{"formula": "monoclinic C8H10K4O13(20-1) slab", "sg": "C2", "case": "outermost layer H, subsurface O, from the bulk band edges", "xc": "r2SCAN+rVV10", "ionisation energy [eV]": 4.98}